DFT results

At the r²SCAN level, the (001) surface of Ir2Ni (Immm) (11.7 Å film) shows an average distance from each atom to its closest neighbor of 2.535 Å, a vertical distance between the film's topmost and bottommost nuclei of 10.24 Å and a shortest interatomic distance of 2.477 Å.
At the PBEsol level, the (100) surface of Hf2Ga5 (P4/mbm) (4.7 Å film) shows an average distance from each atom to its closest neighbor of 2.602 Å, a vertical distance between the film's topmost and bottommost nuclei of 3.859 Å and a shortest interatomic distance of 2.465 Å.
At the HSE06 level, the (010) face of monoclinic Cs₂In₂As₂O (C2/m) (10.8 Å film) shows an average distance from each atom to its closest neighbor of 2.533 Å, a vertical distance between the film's topmost and bottommost nuclei of 9.061 Å and a shortest interatomic distance of 2.011 Å.
According to r²SCAN, the (010) face of monoclinic PdTeSe (P2₁/m) (7.8 Å film) has an average distance from each atom to its closest neighbor of 2.569 Å, a vertical distance between the film's topmost and bottommost nuclei of 6.359 Å and a shortest interatomic distance of 2.525 Å.
According to r²SCAN, the (001) face of tetragonal TiMnSb (P4/nmm) (12.1 Å film) has an average distance from each atom to its closest neighbor of 2.559 Å, a vertical distance between the film's topmost and bottommost nuclei of 9.426 Å and a shortest interatomic distance of 2.507 Å.
According to r²SCAN, the (001) face of monoclinic ScIrGa₂ (P2₁/m) (9.6 Å film) has an average distance from each atom to its closest neighbor of 2.575 Å, a vertical distance between the film's topmost and bottommost nuclei of 7.470 Å and a shortest interatomic distance of 2.504 Å.
At the HSE06 level, the (100) face of orthorhombic calcium metaplumbate (11.8 Å film) shows an average distance from each atom to its closest neighbor of 2.143 Å, a vertical distance between the film's topmost and bottommost nuclei of 10.65 Å and a shortest interatomic distance of 2.021 Å.
According to r²SCAN, the (110) face of monoclinic Rb₂TcCl₂I₄ (C2/m) (12.2 Å film) has an average distance from each atom to its closest neighbor of 2.752 Å, a vertical distance between the film's topmost and bottommost nuclei of 9.842 Å and a shortest interatomic distance of 2.339 Å.
According to HSE06, the (101) surface of Rb2PdI6 (I4/m) (19.0 Å film) has an average distance from each atom to its closest neighbor of 2.931 Å, a vertical distance between the film's topmost and bottommost nuclei of 16.58 Å and a shortest interatomic distance of 2.678 Å.
At the PBEsol level, a (100)-oriented slab of SrInN (about 10 Å thick (on the ordered crystal's own axes), with Li for the outermost In) shows an average distance from each atom to its closest neighbor of 2.119 Å, a distance between the outermost atomic planes of 7.900 Å and a nearest-neighbour distance from a substitution site to the rest of the slab of 1.825 Å.
According to r²SCAN, the (112̄0) face of rhombohedral Sc₄Pt₃Ga (R3̄m) (6.9 Å film) has an average distance from each atom to its closest neighbor of 2.741 Å, a vertical distance between the film's topmost and bottommost nuclei of 5.084 Å and a shortest interatomic distance of 2.606 Å.
At the r²SCAN level, the (100) face of tetragonal Y₂PdGe₂ (P4/mbm) (6.8 Å film) shows an average distance from each atom to its closest neighbor of 2.739 Å, a vertical distance between the film's topmost and bottommost nuclei of 5.763 Å and a shortest interatomic distance of 2.555 Å.